DFT results

vitreous Nb2O5, reaction Nb-O + H2S → Nb-SH + H-O of one molecule with one Nb-O bond, post-reaction structure, one 3.39 Å bond selected for a low transition state, 5 O on the attacked Nb, 2 Nb on the leaving O, angles to that bond at O of 113° and 134° by r2SCAN+rVV10 (remark: a learned potential made the glass; other bonds change too; the attacked bond doesn't fully break) → net Bader charge of the niobium atom under attack 2.72 e, AIM charge on the departing oxygen atom -1.26 e, QTAIM charge of the molecule's S atom -0.48 e, partial charge (Bader) on the transferred H 0.67 e